A C–C defect pair (C_N–C_Si) in beta-trisilicon tetranitride (charge -3, C1 symmetry, atom: the other of the defect's two C, with 1 C, 1 N and 1 Si as neighbours) was studied in r2SCAN (remark: further local modes may be missing), where its single-atom (Einstein) wavenumber (stiffest axis, with all other atoms held) equals 1093 cm-1, its single-atom (Einstein) wavenumber (middle axis, with all other atoms held) equals 848 cm-1 and its single-atom (Einstein) wavenumber (softest axis, with all other atoms held) equals 607 cm-1.
N on the O site in corundum (aluminum(III) oxide) (charge 0, C2 symmetry, atom: the defect's N, with 4 Al as neighbours) was studied in RPBE at r2SCAN's lattice, where its single-atom (Einstein) wavenumber (stiffest axis, with all other atoms held) equals 702 cm-1.